With DFT-r2SCAN, we obtain for LaAu3In4 (space group P4/mmm) an absolute value of the nuclear quadrupole coupling constant of indium of 44.9 MHz and a highest In NQR frequency of 7.42 MHz.
Calculations on HgMgS$_2$ (space group #33) with r2SCAN shifted to the HSE06 gap yield a refractive index in the long-wavelength limit of 2.31, an electronic contribution to the dielectric constant of 5.33, an index of refraction n for 589 nm light of 2.50, a long-wavelength birefringence of 0.021, a birefringence at 589 nm of 0.023 and a direct absorption onset at α = 1 μm⁻¹ of 2.39 eV.
With DFT-r2SCAN, we obtain for SnAlAg$_3$ (space group #11) a 4d-projected local density of states at the Fermi level per eV per silver atom of 0.060, a 3p-projected local density of states at the Fermi level per eV per aluminum atom of 0.35, a 5s-projected local density of states at the Fermi level per eV per tin atom of 0.081 and a 5p-projected local density of states at the Fermi level per eV per tin atom of 0.50.
With r2SCAN+U, we obtain for MnF$_3$ (space group #136) a calculated band gap E$_g$ of 1.43 eV.